Calculated properties

## intergranular diffusion of Re along the Σ5 (310)[001] symmetrical tilt boundary in fcc Rh
DFT (PBEsol) results
remark: the same calculation in r2SCAN missed its lab check; not relaxed in its magnetic state
activation energy in the easiest direction minus the bulk value: -3.15 eV
activation enthalpy of s·δ·D$_{gb}$ relative to volume diffusion, lowest-energy direction: -3.34 eV

## amorphous SiO2 with 4.1 OH per nm², band of the C-C stretch of CH3 bonded to C (mixed with the N-C stretch of CH3 bonded to N; N-C stretch of CH2 bonded to C and N; the higher in wavenumber of 2 such; one mode per cell) at the reacting site after the step O-H* + (O)2Hf(NEtMe)2* → (O)3Hf(NEtMe)* + HNEtMe (earlier: Hf(NEtMe)4 binds at O-H and loses NEtMe as HNEtMe, then the grafted group loses NEtMe as HNEtMe to another O-H), 1.5 nm² cell
DFT (PBEsol) results
remark: not checked against measurements; one small patch, and a learned potential made the glass; the product may have lower forms; rough, from few k-points
sum of the two in-plane components of the infrared intensity per cell: 28 km/mol

## solid Rh(C8H13O3)3 (C8H13O3 has SMILES CC([O-])=CC(=O)OC(C)(C)C), molecular crystal, space group P21/c, 4 formula units per primitive cell, hypothetical packing copied from the Fe analogue
PBE0-D4//rev-vdW-DF2 results
remark: the same calculation in rev-vdW-DF2 missed its lab check on differences between like compounds
electronic energy change on sublimation (no vibrational terms): 135.5 kJ mol⁻¹
estimated sublimation enthalpy ΔH$_{sub}$ at 298 K (static ΔE$_{sub}$ − 2RT): 130.5 kJ mol⁻¹
van der Waals (D4) contribution to the static-lattice sublimation energy: 171.8 kJ mol⁻¹

## amorphous Ta2O5, reaction Ta-O + H2S → Ta-SH + H-O of one molecule with one Ta-O bond, at one 2.02 Å bond picked as typical, with the attacked Ta bonded to 6 O, and the leaving O to 2 Ta at an angle of 167° to the bond
r2SCAN+rVV10 results
remark: this method missed its lab check on reaction energies; a learned potential made the glass; other bonds change too; the search is unsure in glasses with a metal; the attacked bond doesn't fully break
product-state energy with the free molecule plus empty glass as the zero of energy (negative = more stable): 0.88 eV